DFT results

crystal	symmetry	theory	shear modulus of elasticity [GPa]	elastic modulus [GPa]
KSiB3	R-3m	r2SCAN+rVV10	89	208
PbTl	#194	DFT (LDA)	8	23
Y3NaSe4	#65	DFT-r2SCAN	41	102
Cs2GeCl2F2	#62	r2SCAN+rVV10	8	20
BeWO(PO4)2	P2/c	DFT-r2SCAN	41	92
WTiC2	#166	DFT-r2SCAN	230	557
PdCd	P63/mmc	DFT-r2SCAN	28.3	78.3
Hf7Be2O16	#225	DFT-r2SCAN	97	249
KAu2In3	P6/mmm	DFT-PBEsol	17	46
ordered LiMg0.5Hg0.375Zn0.125P	#6	DFT-r2SCAN	23	60
Y2O2Se (yttrium oxyselenide)	#139	DFT-r2SCAN	30	80
Cu3Y2O6	#12	r2SCAN+U	51	136
SnCdCs2	#84	r2SCAN+rVV10	4	12
SbP (antimony phosphide)	#36	r2SCAN+D4	19	46
B22P3Se4	P-3m1	DFT-r2SCAN	46	112
NaK2P	#160	DFT-r2SCAN	10	23